First-principles data

CrGe4 (space group P4/mmm) by DFT (r2SCAN) → formation energy 0.22 eV per atom